First-principles data

crystal  symmetry  case  method  remark  result
CH3OH* → CH3O* + H* on Ru(0001) already carrying 11.8 × 10¹⁴ F adatoms/cm²  -  slab area 1.02 × 10⁻¹⁴ cm² per cell  r2SCAN+rVV10//rev-vdW-DF2  not checked against measurements  reaction energy for separately adsorbed reactants and products 0.82 eV
alpha-quartz SiO2  P3221  Sn on Si's site next to interstitial H, net spin 1 μB at charge 0 and 0 μB at charge -1  HSE  it has rearranged away from the named sites  mass-weighted lattice relaxation ΔQ between the 0 and -1 charge states 8.32 amu^½ Å; largest shift in atomic position between the relaxed 0 and -1 charge states 0.52 Å
β-gallium(III) oxide  -  Al dopant on a Ga site paired with a Mg dopant on a Ga site, charge 0, spin 1/2, on the Ga site with 6 O at a mean 2.00 Å and the Ga site with 6 O at a mean 2.00 Å, about C1 symmetry, nucleus: O with 2 Ga at 1.86 Å and 1 Al at 1.88 Å, 2.65 Å from the atom with the most spin  r2SCAN on HSE06 geometries  in a test radical the isotropic part was over 25% off the all-electron value  ¹⁷O isotropic hyperfine coupling constant -12.1 MHz; ¹⁷O dipolar hyperfine coupling T (A∥ = a_iso + 2T) -12.2 MHz
reaction Co(tmeda)Cl2* + BH2* → Co(tmeda)Cl* + BH2Cl* on Co(0001)  -  tmeda: tetramethylethylenediamine  harmonic transition-state theory on rev-vdW-DF2  this method missed its lab check on barriers; a pose with a barely broken bond is lower; the barrier may be far too high, as the path may not begin at the reactant's lowest pose; the path's real top is probably higher; only an estimate, as no saddle converged; further bonds break past the saddle  log₁₀(k_−1/s⁻¹), reverse step, per site with θ = 1 for each reacting adsorbate, T = 300 °C 0.7
surface reaction Rh(acac)(CO)2* → Rh(CH3C(O)CHC(CH2)O)(CO)2* + H* on the Rh(211) surface carrying 5.6 preadsorbed Al per square nanometre  -  1.78 nm² cell, acac: acetylacetonate  optB88-vdW//rev-vdW-DF2  the same calculation in rev-vdW-DF2 missed its lab check on clean surfaces' barriers; the clean surface's value is doubtful; it binds differently on the clean surface  ETS(covered) − ETS(clean), both relative to the gas phase -0.89 eV
stibnite Sb2S3  Pnma  Pd on Sb's site, on the 4c site with 5 S neighbours at a mean 2.70 Å  HSE  -  minimum Pd–S interatomic distance in charge state -3 2.29 Å; palladium displacement from the lattice site in the -3 charge state 1.48 Å
In-Ga-Zn oxide (amorphous, 2:3:1 metal atomic ratio)  -  O atom (neighbours In at 2.08 Å (which has 6 O), In at 2.09 Å (6 O), In at 2.14 Å (6 O)), undefected host, quenched structure no. 7, broadening width 1 eV, energies corrected to reproduce the experimental peak in ZnO  r2SCAN with half a core hole  such values missed their lab check; a learned potential made the glass  O K-edge XANES onset energy at σ = 0.25 Mb 531.62 eV; O K-edge XAS centroid (528–548 eV) 538.54 eV; O K-edge NEXAFS peak position (1st of 2) 533.4 eV; E_peak (O K-edge XAS, 2nd of 2 peaks) 538.3 eV
an extra Bi atom in amorphous WSi2  -  relaxed from the largest voids, mean over sites  PBEsol on r2SCAN geometries  the same calculation in r2SCAN missed its lab check; a learned potential made the glass; other atoms move most in some hops; a lower path may be missing; single hops understate the barrier to diffusion  min Em (single hop) 1.21 eV; solution energy at the transition state of the lowest-barrier hop (bulk Bi reference) 3.49 eV
fluorinated monoclinic HfO2(-111), with 18.3 F per nm²  -  reaction HfH3* + F* → Hf vacancy + HfH3F(g) at a top Hf atom (originally bonded to 6 F; already out on the surface, 6.3 Å from its lattice site), in a rebuilt form of the surface, 1.31 nm² cell  r2SCAN+rVV10  not checked against measurements; includes a rearrangement of the surface; the surface has many rebuilt forms, and lower ones may exist; the surface is metastable, as it has a lower form  energy change on desorption of the etch product 3.55 eV
bare Pd(111) slab  -  O atom (bonded to H and C; donating an H bond to O) of intact adsorbed acetylacetone (enol), coverage = 0.95/nm2  RPBE ΔSCF on r2SCAN+rVV10 geometries  not checked against measurements  core-level O 1s binding-energy shift (relative to O bonded to H and C in gaseous Hacac, after adding the adsorbate-free surface's work function) -1.37 eV
the aqueous cleavage of the Ge-Si bond of GeH2(OH)-SiH3 (a cluster model of SiGe) by NH2O⁻  -  3 further explicit waters, etchant at 1 mol/L, associative path  PBE0-D3(BJ)/SMD//B3LYP-D4  this method missed its lab check; the change with temperature is unreliable; ωB97M-V's barriers for Ge and SiGe are far above those from measured etch rates  log10 of the reaction rate per bond in 1/s from the Eyring equation at 80 °C with 1 M etchant -1.2
wurtzite gallium(III) nitride  P6_3mc  Ge dopant on a Ga site paired with a vacancy on the N sublattice, M_tot = 1 μ_B at q = +1, M_tot = 0 μ_B at q = 0  DD-r2SCAN  such values missed their lab check  energy released on relaxing charge state +1 from the equilibrium geometry of charge state 0 to its own 0.61 eV; Huang-Rhys parameter for charge state +1, from the relaxed geometry of charge state 0 17; effective phonon energy ħΩ in charge state +1, along the +1/0 configuration coordinate 29 meV; energy released on relaxing charge state 0 from the equilibrium geometry of charge state +1 to its own 0.61 eV; Huang-Rhys parameter for charge state 0, from the relaxed geometry of charge state +1 17; effective phonon energy ħΩ in charge state 0, along the +1/0 configuration coordinate 30 meV
monoclinic zirconium dioxide  -  F dopant on an O site paired with a N dopant on an O site, charge +1, spin 1/2, on the O site with 3 Zr at a mean 2.09 Å and the O site with 3 Zr at a mean 2.09 Å, about C1 symmetry, nucleus: F with 3 Zr at 2.17 to 2.35 Å, part of the defect, 2.6 Å from the atom with the most spin  HSE  this charge is never the stable one  atomic spin population (Voronoi partitioning) 0.000 electrons
neodymium- and tantalum-doped TiO2 anatase (1 Nd and 1 Ta in place of titanium in 8 formula units)  -  stress-free P1 structure, lowest-energy arrangement identified, parent anatase axes, a ≤ b  r2SCAN+rVV10  this method missed its lab check; the cell is polar, so this may be a frozen ferroelectric's response  frequency of the soft mode polarized along a 138 cm⁻¹; fraction of the a-axis ionic permittivity due to the soft mode 0.10; relative contribution of the soft mode to the lattice dielectric constant along b 0.14; proportion of the ionic dielectric response along c arising from the soft phonon 0.10
gaseous CoI2  -  name: cobalt diiodide  binary-encounter-Bethe (BEB) theory on Hartree-Fock orbitals with an ωB97M-V threshold  not checked against measurements  total EI cross section (10 eV) 0.00538 Å²; total EI cross section (12 eV) 1.19 Å²
polar orthorhombic HfO2 (space group 29) with cation-site Y at 6.25% and compensating O vacancies on 1.56% of the O sublattice  -  polar-phase (001) in-plane lattice, ε∥ = -3%, this phase in its lowest-energy epitaxial orientation, single quasirandom Hf30Y2O63 supercell  HSE06 on r2SCAN+rVV10 geometries  not checked against measurements  ΔE relative to the polar Pca2_1 film -71.5 meV per formula unit
an adlayer of Al(CH3) on Al-terminated NiAl(100)  -  1.0 nm² cell  r2SCAN+rVV10//rev-vdW-DF2  not checked against measurements; at best metastable in rev-vdW-DF2; a forced packing, past saturation  adsorbate formation energy averaged over the layer, 11.0 nm⁻², with chemical potentials set by Al(s), CH4(g) and H2(g) 0.43 eV
h-boron nitride  P6_3/mmc  B-on-N antisite paired with a Mg dopant on a B site, at the measured lattice, charge +3, atom: N with 4 B at 1.55 to 1.57 Å, 1.6 Å from the defect  PBEsol ΔSCF on r2SCAN geometries  such values missed their lab check  N 1s core-level binding energy shift from the defect-free crystal 4.15 eV
4H-SiC  P63mc  As on Si's site next to B on C's site, on the quasi-cubic site of C and the quasi-cubic site of Si, net spin 1 μB at charge +1 and 0 μB at charge 0  HISS  such barriers missed their lab check, and real ones can be far lower  Eb,p (classical, CC diagram, q = 0 before capture) 0.01 eV; Marcus hole-capture barrier, q = 0 0.02 eV
CH3CH2I* → CH2CH2I* + H* on Mo(110) already carrying 5.3 × 10¹⁴ Br adatoms/cm²  -  slab area 1.12 × 10⁻¹⁴ cm² per cell  optB88-vdW//rev-vdW-DF2  the same calculation in rev-vdW-DF2 missed its lab check on clean surfaces' barriers; the layer rearranges into a higher form than its reference, and a lower one may exist; the saddle is mainly another motion than the bond's breaking; further bonds break past the saddle  intrinsic activation energy of the surface step, from the adsorbed reactant 0.26 eV
Zn2SnO4 (P4122) with Zr at 3.12% of the Zn positions and a dopant density of 7.7×10^20 cm^-3  -  periodic supercell, dopant charge state q = 0, site next to 6 O, undoped r2SCAN cell parameters, site point group 2, SOC not included  LAK on r2SCAN geometries  the same calculation in HSE06 missed its lab check; another form is close in energy, and other methods may prefer it  calculated band gap change of the undoped host at the same electron concentration in a jellium background -0.008 eV; increase in the optical gap ΔEg,opt (undoped host, equal electron density in jellium) 1.353 eV; optical effective mass m*_opt of the dopant-free host with as many extra electrons and a uniform neutralizing background 0.465 m0; unscreened ωp of the jellium-compensated pristine host at equal electron concentration 2.14 eV
w-aluminum nitride  -  Hf dopant on an Al site paired with a vacancy on the Al sublattice, charge 0, spin 1, about Cs symmetry, nucleus: Al with 4 N at 1.87 to 1.89 Å, 1.89 Å from the atom with the most spin, mean of 2 alike  DD-PBE0 on HSE06 geometries  the isotropic part lacks core polarization  ²⁷Al isotropic hyperfine coupling constant -12.8 MHz; ²⁷Al anisotropic hyperfine constant b (A∥ = a + 2b) 0.66 MHz
polar orthorhombic (Pca21) ZrO2 with Er on 6.25% of the cation sites and compensating vacancies on 1.56% of the O sites  -  (001) film at -2% biaxial strain, one quasi-random Zr30Er2O63 cell, lowest unconstrained path found for polarization reversal in 32 formula units  r²SCAN  not checked against measurements  ΔEsw (switching barrier) 26.0 meV per formula unit
MgSe2Zn  P-4m2  Na dopant on a Zn site, ordered alloy  r2SCAN+rVV10 with HSE06 band edges  a further charge may be stable; this method missed its lab check  highest stable charge state 0.00 e; lower end of the stable charge-state range -1 e